Simulation summary

## amorphous boron-carbon-nitrogen-hydrogen (20 at.% B, 27 at.% C, 18 at.% N and 35 at.% H, ρ = 2.820 g/cm³)
r2SCAN+rVV10 results
remark: a learned potential made the glass; the glass is under strong stress; this method failed its lab check; its conductivities tend to be low
Allen-Feldman thermal conductivity at 300 K: 1.80 W/(m K)
thermal diffusivity at 300 K: 0.784 mm²/s